DFT results

monoclinic Ge14Si17Zn (space group Pm, #6)
functional: DFT-r2SCAN
first-neighbor distance r(Si–Si): 2.35 angstrom
shortest Zn–Si distance: 2.38 angstrom
shortest Ge–Si distance: 2.39 angstrom

orthorhombic Al3Au4Ca2 (space group Cmce, #64)
functional: DFT-r2SCAN
reflectance (λ = 450 nm): 66 %
reflectance (λ = 550 nm): 70 %
reflectance (λ = 633 nm): 71 %
reflectance (λ = 650 nm): 72 %

hexagonal AgO2Rh (space group P6_3/mmc, #194)
functional: r2SCAN + SOC
magnitude of the valence-band spin splitting: 0.00 meV
valence-band spin-splitting strength αv: 0.00 eV Å
spin splitting ΔCB: 0.00 meV
conduction-band spin-splitting coefficient α: 0.00 eV Å

tetragonal Cu8Ge (space group I4/mmm, #139)
functional: DFT-r2SCAN
bare plasma frequency ωpl: 7.14 eV
root mean square (RMS) electron velocity on the Fermi surface: 9.08 ×10⁵ m/s
bulk resistivity × electron mean free path: 9.00 ×10⁻¹⁶ Ω m²
minimum plasma energy ħω_p: 6.93 eV
maximum plasma frequency: 7.54 eV
product of bulk resistivity and mean free path (ρ0λ) along the optimal axis: 7.91 ×10⁻¹⁶ Ω m²

cubic FeGaIrTa (space group F-43m, #216)
functional: DFT-r2SCAN
optical dielectric constant (real part, 633 nm): 14
imaginary part of the dielectric function at 633 nm: 18

tetragonal B2CaNiRu (space group I-4m2, #119)
functional: DFT-r2SCAN
shear modulus μ: 71.5 GPa
Young's modulus: 173 GPa
Poisson ratio (ν): 0.21
crystallographic density Dx: 5.36 g cm⁻³
modulus of hydrostatic compression: 88.8 GPa
elastic anisotropy index Aᵁ: 1.3

orthorhombic La2O4 (space group Amm2, #38)
functional: DFT-r2SCAN
elastic constant C11: 186 GPa
elastic constant C12: 62.8 GPa
elastic constant C13: 76.7 GPa
elastic constant C22: 218 GPa
elastic constant C23: 65.9 GPa
elastic constant C33: 131 GPa

monoclinic Br2ILi6N (space group C2/m, #12)
functional: r2SCAN + SOC
magnitude of the valence-band spin splitting: 0.00 meV
valence-band spin-splitting strength αv: 0.00 eV Å
spin splitting ΔCB: 0.00 meV
conduction-band spin-splitting coefficient α: 0.00 eV Å